Simulation summary

PET-MAD-S 1.6 (machine-learned potential) predicts that Bi1 N1 Y2 (P4/nmm, No. 129) (remark: without LO-TO splitting) has an ω_max(Γ) of 502 cm-1.
DFT-r2SCAN gives Br6 Pd1 Sr1 (R-3, No. 148) a cell volume per atom of 31 Å³ per atom.